Compound  Symmetry  Method  Remark  E_f [eV per atom]
TiAu6In  C2/m  optPBE-vdW  -  -0.21
HfNi6Sb  P4/mmm  N12  -  -0.44
Mg2LiAlTe4  I-42m  DFT (PBEsol)  -  -0.74
Pb4SnS2Se3  R-3m  DFT (r2SCAN)  -  -0.63
FePt6Zn  P4/mmm  DFT (PBEsol)  -  -0.27
NaRhS2  R-3m  PET-OMat-S (machine-learned potential)  -  -0.76
ZrWGe  I4/mmm  BEEF-vdW  doubtful: it includes the strain energy of another functional's geometry  -0.43
TaAu  Cmme  MACE-MPA-0 (machine-learned potential)  -  -0.10